Simulation summary

crystal; case; method; result
gas-phase ligand-exchange TS for SiHCl(CH3)2 + Al(CH3)3 → SiH(CH3)3 + Al(CH3)2Cl; S = 0 pathway; ωB97X-D3(BJ); "d(Si–Cl) of the breaking bond 2.38 Å; order of the breaking silicon-chlorine bond from Mayer analysis 0.58; d(Al–C) of the breaking bond 2.05 Å; order of the breaking aluminum-carbon bond from Mayer analysis 0.69; incipient Si–C bond distance 2.44 Å; Mayer bond order of the forming Si-C bond 0.43"
gas-phase ligand-exchange TS for RhCl3 + SiH2Cl2 → RhHCl2 + SiHCl3; S = 0 pathway; ωB97X-D3(BJ); "incipient Si–Cl bond distance 2.98 Å; Mayer bond order of the forming Si-Cl bond 0.11"
the transition state of the gas-phase ligand exchange WH3Cl2 + SiH4 → WH4Cl + SiH3Cl; doublet path; ωB97X-D3(BJ); "incipient Si–Cl bond distance 2.15 Å; Mayer bond order of the forming Si-Cl bond 0.85"
intermediate in the aqueous cleavage of the Si-Cl bond of Si(SiH3)3-Cl (a cluster model of silicon after a halogen's etch) by HF; "6 further explicit waters, etchant at 1 mol/L, associative path; at this point: adduct"; B3LYP-D4/C-PCM; "silicon–chlorine separation along the bond to the leaving group 2.619 Å; internuclear separation R(Si–F) of the new bond 1.773 Å; angle θ between the newly formed bond and the bond to the leaving group (LG) 180 degrees"
the reactant complex of the gas-phase silylation ReCl5 + Si2H6 → Re(SiH3)Cl4 + SiH3Cl; triplet; ωB97X-V; "Si–Cl distance (bond formed in the reaction) 3.57 Å; MBO(Si–Cl) for the bond formed during the reaction 0.00"
ligand redistribution SiH2I2(g) + SiCl(CH3)3(g) → SiH2ClI(g) + SiI(CH3)3(g); -; ωB97X-D3(BJ); "distance between the newly bonded Si and Cl atoms in the first product 2.04 Å; BO_Mayer(Si–Cl) of the new bond in product 1 1.18; partial atomic charge (Hirshfeld) on Si in product 1 0.30 e; Si-I bond length in the second product (bond formed by the reaction) 2.45 Å; Mayer bond order of the new Si-I bond in the second product 1.06; Hirshfeld charge on Si in the second product 0.35 e"
the gas-phase oxidative addition Pt(CH3)2(CO) + SiH2Cl2 → Pt(SiH2Cl)(CH3)2Cl(CO); -; ωB97X-D3(BJ); "distance in the product between the formerly bonded Si and Cl atoms 3.84 Å; Mayer's bond order for the ruptured silicon-chlorine bond in the reaction product 0.03; interatomic distance R(Pt-Si) of the newly created bond in the product 2.27 Å; Mayer bond order of the new Pt-Si bond in the product 0.93; interatomic distance R(Pt-Cl) of the newly created bond in the product 2.35 Å; Mayer bond order of the new Pt-Cl bond in the product 0.74"
transition state of the gas-phase oxidative addition MoHCp(CO)2 + SiH2Cl2 → MoH(SiH2Cl)CpCl(CO)2; S = 0 pathway; ωB97X-D3(BJ); "d(Si–Cl) of the breaking bond 2.17 Å; order of the breaking silicon-chlorine bond from Mayer analysis 0.82; incipient Mo–Si bond distance 3.07 Å; Mayer bond order of the forming Mo-Si bond 0.21; incipient Mo–Cl bond distance 2.53 Å; Mayer bond order of the forming Mo-Cl bond 0.48"
reactant complex of the gas-phase ligand exchange SnCl2 + SiH3N(CH3)2 → Sn(N(CH3)2)Cl + SiH3Cl; singlet state; ωB97X-D3(BJ); "Si–Cl distance (bond formed in the reaction) 3.27 Å; MBO(Si–Cl) for the bond formed during the reaction 0.07"
reactant-side complex (gas-phase ligand exchange, SnCl2 + SiH2Cl2 → SnHCl + SiHCl3); singlet state; ωB97X-D3(BJ); "Si–Cl distance (bond formed in the reaction) 3.35 Å; MBO(Si–Cl) for the bond formed during the reaction 0.06"